HSE06@PBE gives HfZrSnS6 in P3m1 (+2% biaxial strain in the (0001) plane) a calculated smallest direct gap of 2.531 eV.
HSE06 predicts that HfTiS4 in Cmmm (+4.5% biaxial strain in the (001) plane) has a calculated band gap of 0.8 eV.
HSE06@PBE gives AlB3N3P in Cm (+1% biaxial strain in the (001) plane) a calculated band gap of 1.6 eV.
PBE gives ErFeAu4 in Pmma a formation energy of -0.2 eV/atom.
WC gives GaBP2 in P-4m2 a calculated band gap of 0.3 eV.
PBEsol gives TaNbB2 in P21/m (P21/m order with 60% unlike pairs) a volume of 11 Å³/atom.
r²SCAN gives Heusler Ni2CuSn a formation energy of -0.1 eV/atom.
PBE gives IrCu2NiAl4 in Pmm2 (on the lattice of IrPt2NiAl4) a density of states within about 0.2 eV of the Fermi level of 0.333 states/eV per atom.
r²SCAN predicts that Nb2CAs MAX phase (-2.4% biaxial strain in the (0001) plane) has a volume of 14 Å³/atom.
PBE predicts that Sc3InN4 in C2/m (-1.5% biaxial strain in the (001) plane) has a volume of 12 Å³/atom.
LDA predicts that In4PAs2Sb in Pmm2 (+2.4% biaxial strain in the (001) plane) has a volume of 29 Å³/atom.
PBEsol predicts that Y2Zn17 in R-3m (+1.2% uniaxial strain along [0001]) has a density of states within about 0.4 eV of the Fermi level of 0.234 states/eV per atom, an energy relative to the unstrained cell of 1.067 meV/atom and a uniaxial stress, positive in tension of 1.980 GPa.
PBE predicts that TiSi2O6 in C222 (on the lattice of SnSi2O6) has an electron effective mass of 2.89 m_e.
LDA (VWN) gives TiPtNi2Si4 in Pm a density of states within about 0.2 eV of the Fermi level of 0.482 states/eV per atom.
rev-vdW-DF2 predicts that ScB3N4 in Imm2 (at 3 GPa) has a volume of 8 Å³/atom.
HSE06 gives PbCdSeTe in R3m (+1.5% uniaxial strain along [11-20]) a calculated band gap of 0.5 eV.
PBEsol predicts that MgZnSn2O6 in R3 (remark: without LO-TO splitting) has a highest zone-center phonon of 610 cm-1.
PET-OMAD-S (machine-learned potential) predicts that Na2Mg2CS in Pmm2 has a formation energy of -0.1 eV/atom.
PBEsol predicts that MgPb in P-6m2 (remark: without LO-TO splitting) has a highest zone-center phonon of 184 cm-1.
MACE-MPA-0 (machine-learned potential) gives a free-standing 2D crystal of iron dibromide (FeBr2) (+1% biaxial strain in its plane) an energy relative to the unstrained cell of 1.082 meV/atom and a mean in-plane stress, positive in tension of 0.410 N/m.
PBE+D3(BJ) gives ZnIn2SiO6 in P-6m2 a volume of 12 Å³/atom.
PBEsol gives In2GaAlO6 in R3 (+3% biaxial strain in the (11-20) plane, other dimensions held) a mean in-plane stress, positive in tension of 11.23 GPa.
r²SCAN+D3(BJ) predicts that CuC5N3H4S in P21 (+1% biaxial strain in the (001) plane, other dimensions held) (remark: doubtful) has a hole mass (harmonic mean over directions) of 2.076 m_e.
PBE gives Tb2FeHg8 in P4/mmm a volume of 24 Å³/atom.